## Zr4Pt13Au3 (P-3m1), (0001) surface
RPBE results
ΔE_H (RPBE): -0.17 eV

## Pd<sub>8</sub>H<sub>7</sub> (Fm-3m), (111) slab
RPBE results
ΔE_H (RPBE): -0.05 eV

## RuRhAs<sub>2</sub> (Pmc2<sub>1</sub>), (110) slab
RPBE results
ΔE_H (RPBE): -0.10 eV

## YGa2Al (P-3m1), (0001) surface, slab: large
RPBE results
ΔE_H (RPBE): 0.09 eV
adsorption energy of CO calculated with the RPBE functional: -0.62 eV
DFT-RPBE adsorption energy of atomic hydrogen minus that of CO: 0.70 eV

## NbMnFe<sub>2</sub>Sn<sub>8</sub> (P422), (110) slab
RPBE results
ΔE_H (RPBE): -0.37 eV

## rutile-type chromium(IV) oxide, (110) slab
RPBE results
ΔE_H (RPBE): -1.13 eV

## holmium digallide (Imma)
RPBE results
ΔE_H (RPBE): -0.22 eV

## MoAlGe (Fdd2), slab: large
RPBE results
ΔE_H (RPBE): -0.55 eV
ΔE_N (RPBE): -1.02 eV
hydrogen adsorption energy minus nitrogen adsorption energy calculated with the RPBE functional: 0.47 eV

## quaternary Heusler MnFeCoSi, (110) slab, slab: large
RPBE results
ΔE_H (RPBE): -0.73 eV
ΔE_N (RPBE): -0.92 eV
hydrogen adsorption energy minus nitrogen adsorption energy calculated with the RPBE functional: 0.19 eV

## MgCr<sub>3</sub>N<sub>4</sub> (Pm-3m), (100) slab, slab: large
RPBE results
ΔE_H (RPBE): -0.49 eV
ΔE_Cl (RPBE): -0.50 eV
hydrogen adsorption energy minus chlorine adsorption energy calculated with the RPBE functional: 0.01 eV

## NbMo<sub>2</sub>O<sub>8</sub> (C2/m), (001) slab
RPBE results
ΔE_H (RPBE): 0.32 eV

## TiSb2 (I4/mcm), (112) surface, slab: large
RPBE results
ΔE_H (RPBE): 0.20 eV